First-principles data

When CaMg2 in P63/mmc is calculated with r2SCAN, the intrinsic resistivity at 300 K is 12.2 μΩ·cm.
When HfZrN2 in R-3m is calculated with PBEsol, the intrinsic resistivity at 300 K is 12.7 μΩ·cm.
We ran r2SCAN on Ti3Ag3C2 in R-3m and found that its intrinsic resistivity at 300 K is 16.9 μΩ·cm.
When Hf2B2C in R-3m is calculated with r2SCAN, the intrinsic resistivity at 300 K is 7.2 μΩ·cm.
We ran r2SCAN on Sr3Al2Ge2 in Immm and found that its intrinsic resistivity at 300 K is 63.8 μΩ·cm.
When Sc2Mg12N3 in R-3m is calculated with PBEsol, the intrinsic resistivity at 300 K is 10.3 μΩ·cm.
When NaY6Bi2MgTe6 in P3m1 is calculated with r2SCAN, the intrinsic resistivity at 300 K is 70.2 μΩ·cm.
We ran r2SCAN on ScMg3B8 in P6/mmm and found that its intrinsic resistivity at 300 K is 9.3 μΩ·cm.